According to optB88-vdW//r2SCAN+rVV10, HfCl4 adsorbed on a full inhibitor layer of bis(dimethylamino)dimethylsilane (bound by SiMe2(NMe2)2 + H* → SiC4H12N* + C2H7N; 2.0 per nm²), less one molecule per cell, on β-Si₃N₄(0001) slab carrying 6.0 OH and 6.0 NH surface groups per nm² (1.50 nm² supercell) (remark: not checked against measurements; includes a rearrangement of the surface; the slab has a lower form) has a molecular adsorption energy (negative if bound) of -1.76 eV.